Compound	Space group	System	Functional	Remark	Result
ordered Zr0.75Ti0.25O2	I-42m	(001)-plane biaxial strain: +0.75%	DFT (PBE)	-	lattice constant a 5.108 Å; lattice constant c 10.51 Å; density 5.444 g/cm³; mean distance to the nearest neighbour 1.996 Å; shortest distance from Ti to its first shell of neighbours 1.864 Å; longest distance from Ti to its first shell of neighbours 1.864 Å
Zn2GeSiN4	P21	-	DFT (PBE)	-	lattice constant a 5.398 Å; lattice constant b 5.152 Å; lattice constant c 6.406 Å; density 5.359 g/cm³; mean distance to the nearest neighbour 1.857 Å; β of the conventional cell 90.27 °
Al6P2As3Sb	Cm	-	PBE+D3(BJ)	-	electron effective mass 0.18 electron masses
MgSnO2	Pm	-	PBE+D3(BJ)	-	theoretical band gap 1.33 eV
ordered ZnSe0.5Te0.5	P2/m	at the lattice parameters of Mn2SeTe	vdW-DF-cx	doubtful	density of states within about 0.4 eV of the Fermi level 0.343 states/eV per atom
CdAl7	P4/mmm	-	PET-OMat-S (machine-learned potential)	without LO-TO splitting	highest zone-center phonon 289 cm⁻¹
Pb2ZrGeN4	Cm	P = 20 GPa	DFT (PBEsol)	-	theoretical smallest direct gap 1.864 eV
TlH	Fm-3m	-	PET-OMAD-S (machine-learned potential)	-	volume 17.3 Å³ per atom
SiGe	Cm	-	AM05	-	volume 21.5 Å³ per atom
SrCaCu2O4	P4/mmm	-	DFT (PBEsol)	-	density of states within about 0.2 eV of the Fermi level 0.185 states/eV per atom
Pb2ZrTiO6	Amm2	-	DFT (PBE)	doubtful	electron effective mass 0.52 electron masses
TaMo	P4/nmm	-	optB88-vdW	doubtful: it includes the strain energy of another functional's geometry	formation energy -0.14 eV per atom
Zr2TiPtSi4	Pm	(100)-plane biaxial strain: +2%	r2SCAN meta-GGA	-	longest distance from Si to its first shell of neighbours 3.189 Å; strain normal to the (100) plane -1.786 %
SnGeSi2O8	Cmm2	(100)-plane biaxial strain: -0.8%	DFT (PBEsol)	-	theoretical band gap 2.56 eV
ordered As2Se1.5S1.5	-	atomically thin sheet	DFT (PBE)	-	theoretical band gap 1.96 eV
wurtzite GaN	P63mc	+2.4% (11-20) biaxial strain, out-of-plane dimension fixed	WC	doubtful: it includes the strain energy of another functional's geometry	energy relative to the unstrained cell 36.93 meV/atom